Calculated properties

crystal	symmetry	system	functional	remark	result
monoclinic N6 Sc5 Y1	C2/m	point defect Sc_i, under the most favorable growth conditions for the defect	r2SCAN with HSE06 band edges	further charges may be stable	formation energy with Fermi level at valence band top (charge +3) 2.12 eV; formation energy with Fermi level at valence band top (charge +2) 3.07 eV
RbNaBiF6	P-31c	-	r2SCAN meta-GGA	-	mean electron effective mass 14.00 m_e